As substituting for Sb in PtSbSe [P3m1] (1 in 9) was studied in DFT-HSE06, where its electronic density of states near the Fermi level (within about 0.4 eV) equals 0.337 states/eV per atom.